Computed values

step in which adsorbed CHCHCCH(O)CH₂CH₂CC and adsorbed O react to give adsorbed CHCHCCH(O)CH₂CHCC and adsorbed OH on Rh(100) / harmonic transition-state theory on optB88-vdW//rev-vdW-DF2 (remark: the same calculation in rev-vdW-DF2 missed its lab check on barriers) / log10(kf/s⁻¹) at 200 °C, per site at unit coverages 0.7 / log10(kf/s⁻¹) at 300 °C, per site at unit coverages 2.8 / log10(kf/s⁻¹) at 400 °C, per site at unit coverages 4.3 / 300 °C reverse rate constant per site at unit coverages, log10(k/s⁻¹) 7.7
the reaction IrH(PF3)4* → Ir(PF3)4* + H* on Ir(111) precovered with 5.6 NH per nm², 1.61 nm² cell / harmonic transition-state theory on optB88-vdW//rev-vdW-DF2 (remark: the same calculation in rev-vdW-DF2 missed its lab check on clean surfaces' barriers; the layer has a lower arrangement that the search missed; the search may have missed a lower arrangement of the layer; may be too fast, as any rise to the separated fragments isn't counted) / 200 °C forward rate constant, log10(k/s⁻¹) 8.7 / 300 °C forward rate constant, log10(k/s⁻¹) 9.5 / 400 °C forward rate constant, log10(k/s⁻¹) 10.0 / log10 of the reactive sticking probability at 300 °C, assuming no blocking by the layer -0.3
AlCl dissociation step on Al-terminated NiAl(100) (AlCl(a) → Al(a) + Cl(a)) / harmonic transition-state theory on RPBE//rev-vdW-DF2 / 200 °C forward rate constant, log10(k/s⁻¹) 4.0 / 300 °C forward rate constant, log10(k/s⁻¹) 5.5 / 400 °C forward rate constant, log10(k/s⁻¹) 6.5 / 300 °C reverse rate constant per site at unit coverages, log10(k/s⁻¹) 5.7 / common logarithm of the reaction probability per molecule striking the surface from the gas at 300 °C 0.0
CH₃N(CH₃)CH₂CHN(CH₃)CH₃(ads) → CH₃N(CH₃)CH₂CH(ads) + N(CH₃)₂(ads) on NiSi(010) (Ni–Si termination, axis order b < a < c) / harmonic transition-state theory on rev-vdW-DF2 (remark: this method missed its lab check on barriers) / 200 °C forward rate constant, log10(k/s⁻¹) 6.4 / 300 °C forward rate constant, log10(k/s⁻¹) 7.7 / 400 °C forward rate constant, log10(k/s⁻¹) 8.6 / 300 °C reverse rate constant per site at unit coverages, log10(k/s⁻¹) -0.4